DFT results

When an F atom (bonded to Si of the surface; F-surface Si 1.58 Å) of reacted CF4 (split into CF2 (on N) and 2 × F (on Si)) on β-Si3N4 (0001) surface without adsorbates (at a coverage of 0.67/nm²) is calculated with HSE06 ΔSCF on r²SCAN+rVV10 geometries (remark: its lab check passed, but had no case like this; the surface is metastable, as it has a lower form; other products may be lower), the core-level F 1s binding energy (from the vacuum level of the adsorbate-free surface, calibrated to one measured line) is 690.94 eV.

When an F atom (in FXe; bonded to Xe) of reacted XeF2 (split into FXe (on O) and F (on In)) on bixbyite In2O3 exposing an adsorbate-free (111) plane (at a coverage of 0.56/nm²) is calculated with r²SCAN ΔSCF on r²SCAN+rVV10 geometries (remark: its lab check passed, but had no case like this; other products may be lower; less sure, as electrons probably drifted into a level that the hole pulls down; a charge-transfer final state, so the main line may lie higher), the core-level F 1s binding energy (from the vacuum level of the adsorbate-free surface, calibrated to one measured line) is 688.72 eV.

We ran r²SCAN ΔSCF on r²SCAN+rVV10 geometries on an F atom (bonded to Hf; accepting an H bond from N; one of 4 alike) of intact adsorbed HfF4 on (111) face of TiN with NH filling all positions of the missing next nitrogen layer (at a coverage of 1.08/nm²) (remark: its lab check passed, but had no case like this; an idealized termination) and found that its core-level F 1s binding energy (from the Fermi level, calibrated to one measured line) is 683.73 eV.

When an F atom (bonded to Cl, and to Hf of the surface) of intact adsorbed ClF3 on fluorine-terminated m-HfO2(001) with a bridging F density of 7.6 nm⁻² (at a coverage of 0.95/nm²) is calculated with r²SCAN ΔSCF on r²SCAN+rVV10 geometries (remark: its lab check passed, but had no case like this; one of several forms of this termination; the surface is metastable, as it has a lower form; at best metastable, as a reacted form is lower; less sure, as electrons probably drifted into a level that the hole pulls down), the core-level F 1s binding energy (from the vacuum level of the adsorbate-free surface, calibrated to one measured line) is 691.61 eV.

When an F atom (bonded to Mo; one of 3 alike) of intact adsorbed MoF6 on fluorinated wurtzite ZnO(10-10), with 11.9 F per nm² (coverage 0.75 per nm²) is calculated with HSE06 ΔSCF on r²SCAN+rVV10 geometries (remark: its lab check passed, but had no case like this; the surface is metastable, as it has a lower form; partly dissociated, with a bond stretched by over 18%; at best metastable, as a reacted form is lower; a bond of the surface opens; less sure, as electrons probably drifted into a level that the hole pulls down), the core-level F 1s binding energy (from the vacuum level of the adsorbate-free surface, calibrated to one measured line) is 691.84 eV.

When an F atom (bonded to W; F-W 1.83 Å; one of 2 alike) of intact adsorbed WF6 on bare monoclinic ZrO2(-111) (coverage 0.75 per nm²) is calculated with HSE06 ΔSCF on r²SCAN+rVV10 geometries (remark: its lab check passed, but had no case like this; at best metastable, as a reacted form is lower; less sure, as electrons probably drifted into a level that the hole pulls down), the core-level F 1s binding energy (from the vacuum level of the adsorbate-free surface, calibrated to one measured line) is 691.18 eV.

When an added F atom (bonded to 2 Al at 1.80 to 1.97 Å with an angle of 103°; 5.1 Å into the amorphous Al2O3 from the interface) at an O vacancy with added F (charge +1; 5.1 Å into the amorphous Al2O3 from the interface) in a stack of amorphous Al2O3 on amorphous In3GaZn2O8 is calculated with r²SCAN ΔSCF on HSE06 geometries (remark: atoms' shifts narrowly missed their lab check; one small model of the interface), the core-level F 1s binding energy (on a scale that puts the mean O 1s line of the amorphous Al2O3 at 531 eV, calibrated to one measured line of each element) is 687.25 eV.

When a surface F atom (bonded to Ta of the adsorbate; 0.9 Å above the adsorbate-free surface's top heavy atom) beside reacted Ta(NMe2)5 (split into C8H24FN4Ta (with F from the slab, with no bond to the surface) and C2H6N (on Si)) on (2×1)-reconstructed Si(100) surface with each dimer atom capped by one F (at a coverage of 0.85/nm²) is calculated with HSE06 ΔSCF on r²SCAN+rVV10 geometries (remark: its lab check passed, but had no case like this; other products may be lower), the core-level F 1s binding energy (from the vacuum level of the adsorbate-free surface, calibrated to one measured line) is 689.73 eV.

When an F atom (bonded to Al of the surface; the higher in binding energy of 2 such) of reacted MoF6 (split into F4Mo (on Al and N) and 2 × F (on Al)) on bare AlN (10-10) substrate (at a coverage of 1.08/nm²) is calculated with HSE06 ΔSCF on r²SCAN+rVV10 geometries (remark: its lab check passed, but had no case like this; other products may be lower), the core-level F 1s binding energy (from the vacuum level of the adsorbate-free surface, calibrated to one measured line) is 689.10 eV.

We ran r²SCAN ΔSCF on r²SCAN+rVV10 geometries on an F atom (in C2F3O2; bonded to C; one of 3 alike) of the adsorbed product of the step OH* + CF3COOH → O2CCF3* + H2O on hydroxylated rutile-phase SnO2(110) with 4.7 on-top OH and 4.7 bridging OH per square nanometre (at a coverage of 0.78/nm²) (remark: its lab check passed, but had no case like this; the product may have lower forms) and found that its core-level F 1s binding energy (from the vacuum level of the adsorbate-free surface, calibrated to one measured line) is 693.05 eV.

When a surface F atom (bonded to Si, and to Hf of the adsorbate; 0.1 Å above the adsorbate-free surface's top heavy atom) beside intact adsorbed Hf(MeCp)2Me(OMe) on amorphous SiO2 with 4.1 F per nm² (coverage 0.69 per nm²) is calculated with HSE06 ΔSCF on r²SCAN+rVV10 geometries (remark: its lab check passed, but had no case like this; one small patch, and a learned potential made the glass; the surface is metastable, as it has a lower form; partly dissociated, with a bond stretched by over 18%), the core-level F 1s binding energy (from the vacuum level of the adsorbate-free surface, calibrated to one measured line) is 691.44 eV.

We ran HSE06 ΔSCF on an added F atom (bonded to 3 Hf at 2.20 to 2.31 Å; 2.1 Å into the amorphous HfO2 from the interface) at an O vacancy with added 2 F (charge 0; 1.4 Å into the amorphous HfO2 from the interface) in a stack of a-HfO2 on a-InGa3Zn2O8 (remark: atoms' shifts narrowly missed their lab check; one small model of the interface; includes a wider rearrangement of the stack) and found that its core-level F 1s binding energy (on a scale that puts the mean O 1s line of the amorphous HfO2 at 531 eV, calibrated to one measured line of each element) is 686.44 eV.

When an F atom (bonded to W, and to Ta of the surface; F-W 2.10 Å, F-surface Ta 2.13 Å; one of 4 alike) of intact adsorbed WF6 on bare cubic TaN(100), distorted (coverage 0.65 per nm²) is calculated with PBEsol ΔSCF on r²SCAN+rVV10 geometries (remark: its lab check passed, but had no case like this; the thin slab distorts; the surface is metastable, as it has a lower form; a lower magnetic state wasn't used; the slab is probably too thin, so it may be 0.4 eV off; a bond of the surface opens), the core-level F 1s binding energy (from the Fermi level, calibrated to one measured line) is 685.32 eV.

We ran PBEsol ΔSCF on r²SCAN+rVV10 geometries on an F atom (bonded to 3 La of the surface; F-surface La 2.45 to 2.60 Å; one of 2 alike) of reacted NF3 (split into NO (with O from the slab, on La and O) and 3 × F (on La)) on unfunctionalized (0001) face of hexagonal La2O3 (at a coverage of 0.83/nm²) (remark: its lab check passed, but had no case like this; other products may be lower; a little less sure, as it converged slowly) and found that its core-level F 1s binding energy (from the vacuum level of the adsorbate-free surface, calibrated to one measured line) is 688.14 eV.

When an F atom (in F5W; bonded to W; F-W 1.87 Å) of the adsorbed product of the step WF6 → WF5* + F* on clean Pd(111) (at a coverage of 0.95/nm²) is calculated with RPBE ΔSCF on r²SCAN+rVV10 geometries (remark: its lab check passed, but had no case like this; the product may have lower forms; a charge-transfer final state, so the main line may lie higher), the core-level F 1s binding energy (from the Fermi level, calibrated to one measured line) is 683.32 eV.